Calculated properties

formula  system  method  remark  transition-state energy relative to the separated reactants [eV]  ΔE‡ (from the adsorbed state) [eV]
amorphous HfO2 with 6.7×10¹⁴ OH/cm²  reaction [C4H9S]* + LaCp3 → C5H5* + [C4H9S]La(C5H5)2* (LaCp3 = tris(cyclopentadienyl)lanthanum) at a full inhibitor layer of butanethiol (bound by BuSH + OH* → C4H9S* + H2O; 3.3 per nm²), in-plane cell area 1.19 nm²  HSE06-D3(BJ)//r²SCAN+rVV10  not checked against measurements; an unconfirmed saddle; one patch of a glass that a learned potential made  -0.02  1.18